At the HSE06 on r²SCAN geometries level, a Zn atom (neighbours O at 1.98, 1.99, 2.02 and 2.09 Å; H at 1.77 Å; nearest metal In at 2.97 Å; 1.77 Å from the defect) at interstitial H (charge 0; as H on metal; nearest metals Zn at 1.8 Å, Ga at 2.1 Å, Ga at 2.4 Å, Ga at 2.6 Å and Ga at 3.3 Å) in a-InGaZnO4 model prepared by cooling at 3 K/ps (remark: a learned potential made the glass; the structure isn't a minimum in HSE06; this form is never the stable one in HSE06) shows an integrated s spin density within the atom's PAW sphere of -0.007 electrons, an α minus β p-electron population in the atom's PAW sphere of 0.003 electrons and an atomic d spin population ρ_d within the PAW radius of 0.051 electrons.